Calculated properties

Co₃Ag₃Sn₂ in R3m | MACE-MPA-0 (machine-learned potential) | stiffness matrix element C44: 20.44 GPa | νH: 0.401 | isotropic aggregate VP: 3.461 km s⁻¹ | speed of sound (shear waves, polycrystal): 1.409 km s⁻¹ | Debye temperature ΘD from the average sound velocity: 182.8 K
WSiC₂ in R3m | MACE-MPA-0 (machine-learned potential) | stiffness matrix element C44: 71.26 GPa | νH: 0.287 | isotropic aggregate VP: 5.854 km s⁻¹ | speed of sound (shear waves, polycrystal): 3.199 km s⁻¹ | Debye temperature ΘD from the average sound velocity: 470.6 K
Sn3SSeTe in P3m1 | GGA-PBEsol (remark: doubtful) | stiffness matrix element C44: 50.81 GPa | νH: 0.256 | isotropic aggregate VP: 3.955 km s⁻¹ | speed of sound (shear waves, polycrystal): 2.265 km s⁻¹ | Debye temperature ΘD from the average sound velocity: 250.3 K
Pb₃Ge₂Si in P3m1 | MACE-MPA-0 (machine-learned potential) | stiffness matrix element C44: 11.88 GPa
Sn₂SSe in P4/mmm, on the lattice of Pb2SSe | PET-OMAD-S (machine-learned potential) | stiffness matrix element C44: 12.94 GPa
SrAg₂Ga in R3̄m | PET-OMat-S (machine-learned potential) | stiffness matrix element C44: 10.77 GPa | νH: 0.324 | isotropic aggregate VP: 3.219 km s⁻¹ | speed of sound (shear waves, polycrystal): 1.643 km s⁻¹ | Debye temperature ΘD from the average sound velocity: 186.9 K
Ce₂SnO₆ in P3̄m1 | SevenNet-l3i5 (machine-learned potential) | stiffness matrix element C44: 95.70 GPa | νH: 0.353 | isotropic aggregate VP: 6.059 km s⁻¹ | speed of sound (shear waves, polycrystal): 2.889 km s⁻¹ | Debye temperature ΘD from the average sound velocity: 412.2 K
1T-HfSe2 in P-3m1 | MACE-MPA-0+D3(BJ) (machine-learned potential) | stiffness matrix element C44: 13.26 GPa | νH: 0.172
Mg₄SSe₂Te in P3m1 | PET-OMAD-S (machine-learned potential) | stiffness matrix element C44: 8.61 GPa | νH: 0.383 | isotropic aggregate VP: 4.323 km s⁻¹ | speed of sound (shear waves, polycrystal): 1.880 km s⁻¹ | Debye temperature ΘD from the average sound velocity: 211.2 K
Cd4S2SeTe in P3m1 | GGA-PBEsol (remark: doubtful) | stiffness matrix element C44: 12.10 GPa | νH: 0.397 | isotropic aggregate VP: 3.546 km s⁻¹ | speed of sound (shear waves, polycrystal): 1.467 km s⁻¹ | Debye temperature ΘD from the average sound velocity: 163.1 K
W2MoO9 in P-3m1 | PET-MAD-S 1.6 (machine-learned potential) | stiffness matrix element C44: 191.9 GPa
Cd3Zn3SSe5 in P3m1 | Stillinger-Weber (force field) | stiffness matrix element C44: 27.37 GPa | νH: 0.280 | isotropic aggregate VP: 4.435 km s⁻¹ | speed of sound (shear waves, polycrystal): 2.453 km s⁻¹ | Debye temperature ΘD from the average sound velocity: 279.5 K
InGaN2 in P-4m2 | rev-vdW-DF2 | stiffness matrix element C44: 98.65 GPa | νH: 0.293 | estimated Vickers hardness (empirical correlation): 10.44 GPa | isotropic aggregate VP: 6.095 km s⁻¹ | speed of sound (shear waves, polycrystal): 3.295 km s⁻¹ | Debye temperature ΘD from the average sound velocity: 455.9 K
SrScB₄C₄ in P4/m | PET-OMAD-S (machine-learned potential) | stiffness matrix element C44: 57.07 GPa | νH: 0.234 | isotropic aggregate VP: 8.953 km s⁻¹ | speed of sound (shear waves, polycrystal): 5.278 km s⁻¹ | Debye temperature ΘD from the average sound velocity: 805.4 K
Fe₄Co₃Ni in Im3̄m | GGA-PBEsol | stiffness matrix element C44: 143.6 GPa | highest spin magnetic moment among all atomic sites: 2.677 μ_B
Hg₂SnSe₂Te in I4/mmm | MACE-MPA-0 (machine-learned potential) | stiffness matrix element C44: 15.21 GPa
Pb₂SSe in R3̄m | PET-MAD-S 1.6 (machine-learned potential) | stiffness matrix element C44: 39.19 GPa | νH: 0.294 | isotropic aggregate VP: 3.303 km s⁻¹ | speed of sound (shear waves, polycrystal): 1.783 km s⁻¹ | Debye temperature ΘD from the average sound velocity: 194.8 K
NaScFe₂O₄ in P4/mmm | PET-OMat-S (machine-learned potential) | stiffness matrix element C44: 0.95 GPa
Li₄Sr in P6₃/mmc | PET-OMat-S (machine-learned potential) | stiffness matrix element C44: 5.13 GPa
Ga₆P₂AsSb₃ in P3m1 | GGA-PBEsol (remark: doubtful) | stiffness matrix element C44: 32.65 GPa | νH: 0.249 | estimated Vickers hardness (empirical correlation): 5.621 GPa | isotropic aggregate VP: 4.643 km s⁻¹ | speed of sound (shear waves, polycrystal): 2.684 km s⁻¹ | Debye temperature ΘD from the average sound velocity: 304.8 K
Na3As-type Na₃P | PET-OMAD-S (machine-learned potential) | stiffness matrix element C44: 11.10 GPa | νH: 0.252 | isotropic aggregate VP: 4.960 km s⁻¹ | speed of sound (shear waves, polycrystal): 2.857 km s⁻¹ | Debye temperature ΘD from the average sound velocity: 331.3 K
Ni₂Ag₂CdGe in P6̄m2 | PET-OMat-S (machine-learned potential) | stiffness matrix element C44: 21.64 GPa | νH: 0.373 | isotropic aggregate VP: 4.064 km s⁻¹ | speed of sound (shear waves, polycrystal): 1.829 km s⁻¹ | Debye temperature ΘD from the average sound velocity: 246.9 K
WMoS2Te2 in P-6m2 | PET-OMat-S+D3(BJ) (machine-learned potential) | stiffness matrix element C44: 21.05 GPa | νH: 0.233
Cs₂NiO₂ in I4/mmm | MACE-MPA-0 (machine-learned potential) | stiffness matrix element C44: 10.83 GPa | νH: 0.301 | isotropic aggregate VP: 2.989 km s⁻¹ | speed of sound (shear waves, polycrystal): 1.594 km s⁻¹ | Debye temperature ΘD from the average sound velocity: 175.6 K
W₃NbC₄ in P4/mmm | MACE-MPA-0 (machine-learned potential) | stiffness matrix element C44: 0.71 GPa
LaYAl2O6 in P4/mmm | MACE-MPA-0+D3(BJ) (machine-learned potential) | stiffness matrix element C44: 140.9 GPa
PtNiGe in P63/mmc | SevenNet-l3i5 (machine-learned potential) | stiffness matrix element C44: 24.14 GPa
Mg₃PdCu₈ in P4̄m2 | MACE-MPA-0 (machine-learned potential) | stiffness matrix element C44: 50.92 GPa
Sr4Bi2O in I4/mmm | SevenNet-0 (machine-learned potential) | stiffness matrix element C44: 9.58 GPa | νH: 0.331 | isotropic aggregate VP: 3.017 km s⁻¹ | speed of sound (shear waves, polycrystal): 1.517 km s⁻¹ | Debye temperature ΘD from the average sound velocity: 159.2 K
LuLaPCl in R3m | SevenNet-0 (machine-learned potential) | stiffness matrix element C44: 26.21 GPa | νH: 0.329 | isotropic aggregate VP: 3.697 km s⁻¹ | speed of sound (shear waves, polycrystal): 1.867 km s⁻¹ | Debye temperature ΘD from the average sound velocity: 215.2 K
L12 PtNi₃ | GGA-PBEsol | stiffness matrix element C44: 142.1 GPa | highest spin magnetic moment among all atomic sites: 0.679 μ_B | νH: 0.311 | isotropic aggregate VP: 5.311 km s⁻¹ | speed of sound (shear waves, polycrystal): 2.784 km s⁻¹ | Debye temperature ΘD from the average sound velocity: 408.8 K
Hf₄GeAlC₂ in P6̄m2 | SevenNet-l3i5 (machine-learned potential) | stiffness matrix element C44: 69.98 GPa